First-principles data

| formula | system | functional | remark | core-level Nb 3d binding-energy shift (relative to Nb on Hf's site at charge +1) [eV] |
|---|---|---|---|---|
| monoclinic HfO$_2$ | niobium-magnesium pair (Nb$_{Hf}$–Mg$_{Hf}$), charge -1, atom: Nb with 7 O at 1.87 to 2.27 Å, part of the defect | HSE06 ΔSCF on r²SCAN geometries | such values missed their lab check, which had only other elements | -0.62 |